At the r2SCAN level, CaF6LiRh in P-31c shows an avg. Bader charge (Li) of 0.92 e, an avg. Bader charge (Ca) of 1.71 e, an avg. Bader charge (Rh) of 1.67 e and an avg. Bader charge (F) of -0.72 e.
At the r2SCAN+rVV10 level, Ba2IrSr in Immm shows an avg. Bader charge (Ba) of 0.85 e, an avg. Bader charge (Sr) of 0.54 e and an avg. Bader charge (Ir) of -2.25 e.
At the r2SCAN level, FeNiZr in Imma shows an avg. Bader charge (Zr) of 1.34 e, an avg. Bader charge (Fe) of -0.43 e and an avg. Bader charge (Ni) of -0.90 e.
According to r2SCAN, Sc4PbC2S in P-6m2 has an avg. Bader charge (Sc) of 1.71 e, an avg. Bader charge (Pb) of -1.00 e, an avg. Bader charge (C) of -2.22 e and an avg. Bader charge (S) of -1.40 e.
According to r2SCAN+rVV10, C16H15AgClN3 in P-1 has an avg. Bader charge (Ag) of 0.42 e, an avg. Bader charge (C) of 0.07 e, an avg. Bader charge (N) of -0.63 e, an avg. Bader charge (H) of 0.06 e and an avg. Bader charge (Cl) of -0.67 e.
According to r2SCAN+rVV10, AlInMnTe4 in I-4 has an avg. Bader charge (Mn) of 0.96 e, an avg. Bader charge (In) of 0.82 e, an avg. Bader charge (Al) of 1.98 e and an avg. Bader charge (Te) of -0.94 e.
At the r2SCAN+rVV10 level, BrCs4Sb in C2/c shows an avg. Bader charge (Cs) of 0.68 e, an avg. Bader charge (Sb) of -1.89 e and an avg. Bader charge (Br) of -0.84 e.
According to r2SCAN, P2Rh3Sc in C2/m has an avg. Bader charge (Sc) of 1.69 e, an avg. Bader charge (Rh) of -0.34 e and an avg. Bader charge (P) of -0.34 e.
At the r2SCAN+rVV10 level, C3H3CuN2 in P21/c shows an avg. Bader charge (Cu) of 0.78 e, an avg. Bader charge (C) of 0.57 e, an avg. Bader charge (N) of -1.43 e and an avg. Bader charge (H) of 0.12 e.
According to r2SCAN, AgMgSrZn in R3m has an avg. Bader charge (Sr) of 1.35 e, an avg. Bader charge (Mg) of 1.37 e, an avg. Bader charge (Ag) of -1.60 e and an avg. Bader charge (Zn) of -1.12 e.
At the r2SCAN level, Al6Ca10N30Si13 in P1 shows an avg. Bader charge (Ca) of 1.50 e, an avg. Bader charge (Al) of 2.49 e, an avg. Bader charge (Si) of 3.16 e and an avg. Bader charge (N) of -2.37 e.
According to r2SCAN, WC-type BRu has an avg. Bader charge (Ru) of 0.01 e and an avg. Bader charge (B) of -0.01 e.
According to r2SCAN, Ti4NbSiSb2 in I4/mcm has an avg. Bader charge (Ti) of 1.10 e, an avg. Bader charge (Nb) of 0.33 e, an avg. Bader charge (Si) of -1.64 e and an avg. Bader charge (Sb) of -1.55 e.
At the r2SCAN level, InSi3Y4 in Pmm2 shows an avg. Bader charge (Y) of 1.53 e, an avg. Bader charge (In) of -1.37 e and an avg. Bader charge (Si) of -1.59 e.
According to r2SCAN, Au17Ba2 in R-3m has an avg. Bader charge (Ba) of 1.42 e and an avg. Bader charge (Au) of -0.17 e.
At the r2SCAN+rVV10 level, C8H6N2O4 in C222_1 shows an avg. Bader charge (C) of 0.47 e, an avg. Bader charge (H) of 0.28 e, an avg. Bader charge (O) of -0.98 e and an avg. Bader charge (N) of -0.78 e.
At the r2SCAN+U level, CaO12P3TaTi in R3c shows an avg. Bader charge (Ca) of 1.67 e, an avg. Bader charge (Ti) of 2.18 e, an avg. Bader charge (Ta) of 2.73 e, an avg. Bader charge (P) of 3.90 e and an avg. Bader charge (O) of -1.52 e.
At the r2SCAN level, CaIn5PdPt in Imm2 shows an avg. Bader charge (Ca) of 1.46 e, an avg. Bader charge (Pd) of -1.03 e, an avg. Bader charge (Pt) of -1.47 e and an avg. Bader charge (In) of 0.21 e.
According to r2SCAN+rVV10, Ge6InTe8 in R-3 has an avg. Bader charge (In) of 0.90 e, an avg. Bader charge (Ge) of 0.34 e and an avg. Bader charge (Te) of -0.37 e.
At the r2SCAN level, Co2Hf5 in C2/c shows an avg. Bader charge (Hf) of 0.96 e and an avg. Bader charge (Co) of -2.41 e.
At the r2SCAN level, GeLa2Pt3Si4 in P-4m2 shows an avg. Bader charge (La) of 1.60 e, an avg. Bader charge (Pt) of -1.72 e, an avg. Bader charge (Ge) of -0.32 e and an avg. Bader charge (Si) of 0.57 e.
According to r2SCAN, AuGe2Pd in P2_1/m has an avg. Bader charge (Pd) of -0.32 e, an avg. Bader charge (Au) of -0.43 e and an avg. Bader charge (Ge) of 0.37 e.
According to r2SCAN+rVV10, Na3PaPu2Te6 in C2/m has an avg. Bader charge (Na) of 0.86 e, an avg. Bader charge (Pa) of 1.90 e, an avg. Bader charge (Pu) of 1.52 e and an avg. Bader charge (Te) of -1.25 e.
At the r2SCAN level, CoNa4O8Tl3 in R-3m shows an avg. Bader charge (Na) of 0.87 e, an avg. Bader charge (Tl) of 1.47 e, an avg. Bader charge (Co) of 1.48 e and an avg. Bader charge (O) of -1.17 e.